{"compound": "TiSi2", "space_group": "#63", "system": "Nb(i) diffusion, a < c < b", "method": "r2SCAN", "remark": "not checked against measurements", "in-plane migration barrier, (010) plane [eV]": 1.86, "barrier to long-range 3D migration [eV]": 3.27, "highest saddle-point energy along the Nb diffusion path relative to bulk Nb [eV]": 6.25, "energy cost of the true interstitial over the most stable form, where it replaces a host atom on its site [eV]": 0.86, "activation energy for migration as a true interstitial, with no stop on a host atom's site [eV]": 2.47}
{"compound": "antipolar orthorhombic (Pbca) Hf0.5Zr0.5O2 with La on 6.25% of the cation sites, Gd on 6.25% of the cation sites and compensating vacancies on 3.12% of the O sites", "system": "stress-free, one quasi-random Hf14Zr14La2Gd2O62 cell", "method": "HSE06 on r2SCAN+rVV10 geometries", "remark": "not checked against measurements; 4f levels left out", "computed band gap E_g (counting any defect levels) [eV]": 5.26}
{"compound": "the reaction CHCC* → CH* + C2* on Sc/Si-terminated ScSi(010) (axes c < a < b)", "method": "RPBE//rev-vdW-DF2", "remark": "not checked against measurements", "ΔE_rxn (species adsorbed separately) [eV]": 0.32}
{"compound": "second transition state in the aqueous cleavage of the Si-O bond of Si(OH)-O at a corner of the cube Si8O12, whose other corners bear H (a cluster model of SiO2) by HF", "system": "3 further explicit waters, etchant at 1 mol/L, associative path; at this point: Si-O breaks and 2 H transfers", "method": "B3LYP-D4/C-PCM", "r(Si–O_leaving) [Å]": 1.970, "magnitude of the imaginary vibrational frequency [cm⁻¹]": 651}
{"compound": "aqueous [Y(C2H4NO2)2(H2O)4]⁺", "system": "dodecahedral, singlet, ligand bound by 2 amine N and 2 carboxyl O; ligand, in any protonation state: glycinate", "method": "ωB97M-V/SMD//B3LYP-D4 with no outer waters", "Y charge in Knizia's intrinsic atomic orbital scheme [e]": 1.40, "mean intrinsic atomic orbital charge per glycinate ligand [e]": -0.54, "average IAO charge per water ligand [e]": 0.17, "intrinsic atomic orbital (IAO) charge of the most positive hydrogen [e]": 0.433}
{"compound": "Si-O bond cleavage in the Si(OH)3-OC2H5 cluster model of deposited SiO2 by the OH⁻ anion in aqueous solution", "system": "3 extra explicit H2O, [etchant] = 1 M, associative pathway", "method": "LC-ωPBE-D3(BJ)/SMD//B3LYP-D4", "remark": "this method missed its lab check", "Gibbs free energy barrier at 25 °C (largest rise from the reactants or any preceding minimum) [kJ/mol]": 50.0, "base-10 logarithm of the per-bond Eyring rate in s⁻¹ at 25 °C and an etchant concentration of 1 mol L⁻¹": 4.0}
{"compound": "AlV2C", "space_group": "#194", "system": "Os interstitial", "method": "r2SCAN", "local magnetic moment on Os [μB]": 0, "V_rel [Å3]": 17.3, "closest Os-Al contact [Å]": 2.26, "closest Os-V contact [Å]": 2.48}
{"compound": "clean Ge(100) (p(2×2), buckled dimers)", "system": "one impact of a neutral 25 eV Ar atom, incident at 0° to the surface normal, trajectory 1.00 Å and 1.57 Å from two Ge atoms at 1.6 Å and 3.0 Å below the top respectively, 0 K slab, depth zero at the host's highest atom and increasing inward", "method": "r2SCAN molecular dynamics", "remark": "one trajectory, not a mean", "total kinetic energy of the slab atoms after 1.2 fs [eV]": 0.00, "total kinetic energy of the slab atoms after 7.1 fs [eV]": 0.00, "total kinetic energy of the slab atoms after 13 fs [eV]": 0.00, "total kinetic energy of the slab atoms after 19 fs [eV]": 0.01, "total kinetic energy of the slab atoms after 25.4 fs [eV]": 0.21, "total kinetic energy of the slab atoms after 32.9 fs [eV]": 2.62}